Task: estimate the ωB97M-V/SMD//B3LYP-D4 result for the fourth transition state in the aqueous cleavage of the Ge-N bond of GeF3-NHGe(OH)3 (a cluster model of the oxidised surface of a nitride of Ge) by H2O2 (keeping its O-O bond) (3 further explicit waters, etchant at 1 mol/L, associative path; at this point: Ge-O forms and H transfer).
Answer: Ge-N Wiberg bond order (bond to the leaving group) 0.57, intrinsic atomic orbital charge on the central Ge 1.84 e, intrinsic atomic orbital charge on the leaving N -0.87 e and Ge-O Wiberg bond order (forming bond) 0.04